Calculations on the point defect I_S in sulfur (S) in P3221, no. 154 (1 in 27) with RPBE yield a net magnetic moment of the simulation cell (spin only) of 1 Bohr magnetons and a maximum local spin moment of 0.161 Bohr magnetons. Calculations on P substituting for Se in a sheet of Al2TeSe (1 in 9) with PBEsol yield a net magnetic moment of the simulation cell (spin only) of 1 Bohr magnetons and a maximum local spin moment of 0.177 Bohr magnetons. Calculations on Bi substituting for Co in CoCl2 in I-42d (1 in 10) with revPBE yield a net magnetic moment of the simulation cell (spin only) of 2 Bohr magnetons and a maximum local spin moment of 2.288 Bohr magnetons. With PBEsol, we obtain for the neutral point defect Vac_N (site 2 of 4) in Ge1 N4 Si1 Sn1 in Cc, no. 9 (28-atom cell) (remark: doubtful: the moment doesn't fit the electron count, so bands are partly filled on this k-mesh) a net magnetic moment of the simulation cell (spin only) of 0.885 Bohr magnetons and a maximum local spin moment of 0.129 Bohr magnetons. With WC, we obtain for the neutral point defect Vac_In (site 3 of 3) in In1 N2 Sc1 in Amm2, no. 38 (24-atom cell) (remark: doubtful) a net magnetic moment of the simulation cell (spin only) of 0.231 Bohr magnetons and a maximum local spin moment of 0.044 Bohr magnetons. With r2SCAN+D3(BJ)-ATM, we obtain for the neutral point defect Vac_Sc in I1 La1 S4 Sc2 in P4/mmm, no. 123 (32-atom cell) (remark: doubtful) a net magnetic moment of the simulation cell (spin only) of 0.000 Bohr magnetons and a maximum local spin moment of 0.000 Bohr magnetons. With PBEsol, we obtain for a neutral H interstitial in SnC in I-4m2 (under -1.5% of biaxial strain in the (001) plane, 32-atom cell) (remark: doubtful) a net magnetic moment of the simulation cell (spin only) of 0.108 Bohr magnetons and a maximum local spin moment of 0.014 Bohr magnetons. With LDA, we obtain for the point defect Br_Se (site 2 of 2) in Ga2 S1 Se1 in P3m1, no. 156 (1 in 8) (remark: doubtful: the moment doesn't fit the electron count, so bands are partly filled on this k-mesh) a net magnetic moment of the simulation cell (spin only) of 0.556 Bohr magnetons and a maximum local spin moment of 0.036 Bohr magnetons. Calculations on the neutral point defect Vac_Cd in Cd1 O4 Zn3 in P3m1, no. 156 (32-atom cell) with PBE (remark: doubtful: the moment doesn't fit the electron count, so bands are partly filled on this k-mesh) yield a net magnetic moment of the simulation cell (spin only) of 1.796 Bohr magnetons and a maximum local spin moment of 0.346 Bohr magnetons. Calculations on the point defect Ta_Hf (site 2 of 2) in Hf3 O8 Zr1 in P-4m2, no. 115 (1 in 12) with r²SCAN yield a net magnetic moment of the simulation cell (spin only) of 1 Bohr magnetons and a maximum local spin moment of 0.376 Bohr magnetons. With LDA+U, we obtain for the point defect Ta_Ti in Ba2 O6 Ti1 Zr1 in P4mm, no. 99 (1 in 4) (remark: doubtful) a net magnetic moment of the simulation cell (spin only) of 0.318 Bohr magnetons and a maximum local spin moment of 0.066 Bohr magnetons. With r²SCAN, we obtain for the neutral point defect Vac_F in lithium barium fluoride (LiBaF3) in Pm-3m, no. 221 (40-atom cell) a net magnetic moment of the simulation cell (spin only) of 1 Bohr magnetons and a maximum local spin moment of 0.026 Bohr magnetons.